ordered Ga0.6In0.4As0.8Sb0.2 in #8 / PBEsol / ΔEf -0.21 eV per atom
Pb2SnSTe2 in #156, under biaxial strain of -0.8% in the (0001) plane / HSE06 / calculated minimum direct energy gap 0.772 eV / energy difference ΔE with respect to the unstrained lattice 0.884 meV per atom / mean in-plane stress σ∥ (positive = tensile) -0.563 GPa
Fe2Pd in #227 / PBEsol+SOC / near-Fermi-level density of states (DOS, window half-width ≈ 0.2 eV) 0.747 states/eV per atom / largest atomic spin magnetic moment 2.240 Bohr magnetons / magnitude of the largest atomic orbital magnetic moment 0.034 Bohr magnetons
ordered Ba0.5Ca0.5Se0.5S0.5 in #1 / r2SCAN-L / ΔH_mix relative to BaCaS2 (R-3m) and BaCaSe2 (R-3m) 7.798 meV per atom
LaRu in #221 / HSEsol+SOC / average volume per atom 21.6 Å3/atom
Al4PAs3 in Amm2, at 4 GPa / PET-OMAD-S (machine-learned potential) / average volume per atom 21.2 Å3/atom
LiNbOsPb in #216 / LDA / elastic stiffness constant C44 77.42 GPa / Poisson's ratio (Voigt–Reuss–Hill average) 0.346 / polycrystalline P-wave velocity 4.470 km/s / transverse wave speed cT in a polycrystalline solid 2.167 km/s / Debye characteristic temperature from elastic data 287.3 K
Zr3TaV4Ge4 in #107 / HSE06 / average volume per atom 16.2 Å3/atom
VAg3 in #221 / SevenNet-l3i5 (machine-learned potential) / average volume per atom 17.7 Å3/atom
KNa2Au3Sb2 in #166 / r²SCAN (remark: doubtful: the gap is so narrow that the bands may be inverted) / direction-averaged hole mass mh (harmonic mean) 0.139 m_0
Zr6AuP2 in #189 / HSE06 / calculated bandgap 0.00 eV
K2NaN9 in C2/m / vdW-DF3-opt2 / me* 1.21 m_0